the Pd-In compound Pd5In7 [I4mm] was studied in SevenNet-l3i5 (machine-learned potential), where its elastic constant C44 equals 18.23 GPa, its Voigt-Reuss-Hill Poisson ratio ν_VRH equals 0.401, its longitudinal sound velocity v_l (polycrystalline) equals 3.587 km/s, its shear sound speed (polycrystalline) equals 1.459 km/s and its elastic Debye temperature θ_D equals 177.3 K.
YTiF6 [Fm-3m] was studied in DFT-r2SCAN, where its magnetic moment equals 0.12 μ_B/atom.